Computed values

Al<sub>5</sub>Pd<sub>2</sub>Sr in Immm, (011) facet, outermost layer Sr, subsurface Al
functional: r2SCAN
vacuum work function: 2.38 eV

Ti<sub>8</sub>S<sub>3</sub> in C2/m, (20-1) facet, outermost layer S, subsurface Ti (out of TiS) and S
functional: r2SCAN
vacuum work function: 3.81 eV

MgTb<sub>2</sub>Ge<sub>2</sub> in P4/mbm, (110) facet, outermost layer 2 Mg, subsurface Tb
functional: r2SCAN
vacuum work function: 3.70 eV

Ti5NbC5 in C2/m, (001) surface, ending in TiC over C
functional: r2SCAN
vacuum work function: 3.81 eV

GaAu<sub>2</sub>Mg in P6<sub>3</sub>/mmc, (0001) facet, outermost layer half a layer of Au, subsurface Ga
functional: r2SCAN
vacuum work function: 4.37 eV

Fe<sub>17</sub>Y<sub>2</sub>C<sub>3</sub> in R-3m, (01-12) facet, outermost layer 3 Fe, subsurface 2 Fe
functional: r2SCAN
vacuum work function: 3.81 eV

Ca3Ag2Zn in P4/mmm, (001) surface, ending in Ag over Ca and Zn
functional: r2SCAN
vacuum work function: 3.82 eV

ZnCr2Te4 in Fd-3m, (110) surface, ending in half a plane of Te over ZnCrTe2
functional: r2SCAN+rVV10
vacuum work function: 5.03 eV

Ni<sub>12</sub>Y<sub>2</sub>P<sub>7</sub> in P-6, (0001) facet, outermost layer YNi<sub>6</sub>P<sub>3</sub>, subsurface YNi<sub>6</sub>P<sub>4</sub>
functional: r2SCAN
vacuum work function: 4.43 eV

Ga<sub>6</sub>Ce in P4/nbm, (100) facet, outermost layer CeGa<sub>2</sub>, subsurface 2 Ga
functional: r2SCAN
vacuum work function: 3.75 eV

Al<sub>2</sub>V<sub>3</sub>C in P4<sub>1</sub>32, (100) facet, outermost layer VC, subsurface Al
functional: r2SCAN
vacuum work function: 4.07 eV

Cr<sub>2</sub>LaSi<sub>2</sub>C in P4/mmm, (100) facet, outermost layer CrSi<sub>2</sub>, subsurface LaCrC
functional: r2SCAN
vacuum work function: 5.17 eV

ZrPtGa in P-62c, (10-10) surface, ending in 2 Ga over 2 Pt
functional: r2SCAN
vacuum work function: 4.71 eV

Sr5In3 in I4/mcm, (001) surface, ending in In over 2 Sr
functional: r2SCAN
vacuum work function: 3.47 eV

SrBi3 in Pm-3m, (100) surface, ending in 2 Bi over SrBi
functional: r2SCAN+rVV10
vacuum work function: 4.46 eV

V<sub>4</sub>Si<sub>2</sub>C in Pbam, (100) facet, outermost layer V, subsurface V and Si
functional: r2SCAN
vacuum work function: 4.24 eV

shandite-type Sn<sub>2</sub>Co<sub>3</sub>S<sub>2</sub>, (10-11) facet, outermost layer S, subsurface Co<sub>2</sub>Sn
functional: r2SCAN
vacuum work function: 5.50 eV

NiCo<sub>4</sub>Sc<sub>5</sub> in P4/mmm, (100) facet, outermost layer Co<sub>4</sub>Ni, subsurface 5 Sc
functional: r2SCAN
vacuum work function: 4.10 eV

Sn<sub>2</sub>Sc<sub>2</sub>La<sub>2</sub>O in I4/mmm, (001) facet, outermost layer La, subsurface Sn
functional: r2SCAN
vacuum work function: 2.15 eV

beta-niobium hemicarbide, (10-10) facet, outermost layer Nb<sub>2</sub>C, subsurface Nb<sub>2</sub>C
functional: r2SCAN
vacuum work function: 3.27 eV

CaCu5-type Cu<sub>5</sub>Y in P6/mmm, (10-11) facet, outermost layer YCu<sub>2</sub>, subsurface Cu
functional: r2SCAN
vacuum work function: 3.34 eV

Cr23C6-type Co<sub>23</sub>B<sub>6</sub>, (110) facet, outermost layer Co<sub>9</sub>B<sub>2</sub>, subsurface Co
functional: r2SCAN
vacuum work function: 4.60 eV

pyrite-type SiAs2 in Pa-3, (110) surface, ending in As over Si2As2
functional: r2SCAN
vacuum work function: 4.35 eV

BaPtSn3 in I4mm, (001) surface, ending in Pt over 2 Sn
functional: r2SCAN
vacuum work function: 4.90 eV

Zn2SnSiP4 in I-4, (101) surface, ending in P over Zn
functional: r2SCAN
vacuum work function: 5.33 eV

perovskite RuYO<sub>3</sub>, (010) facet, outermost layer O, subsurface Ru
functional: r2SCAN
vacuum work function: 5.08 eV

SnPd<sub>2</sub>Dy in Fm-3m, (111) facet, outermost layer Pd, subsurface Sn
functional: r2SCAN
vacuum work function: 4.46 eV

Zn<sub>2</sub>YbAs<sub>2</sub> in P-3m1, (10-10) facet, outermost layer half a layer of ZnAs, subsurface Yb
functional: r2SCAN
vacuum work function: 3.98 eV

Pd<sub>2</sub>CoTe<sub>2</sub> in Ibam, (010) facet, outermost layer Te, subsurface Pd
functional: r2SCAN
vacuum work function: 4.62 eV

AlNi<sub>2</sub>ScY in Imm2, (001) facet, outermost layer half a layer of Sc, subsurface Ni<sub>2</sub>Al
functional: r2SCAN
vacuum work function: 3.29 eV

Pt<sub>2</sub>CuS<sub>4</sub> in P2/m, (10-1) facet, outermost layer S, subsurface Pt<sub>2</sub>S<sub>2</sub>
functional: r2SCAN
vacuum work function: 5.75 eV

DyCoGa5(100) slab in P4/mmm, outermost layer DyCoGa2, subsurface 3 Ga
functional: r2SCAN
vacuum work function: 4.08 eV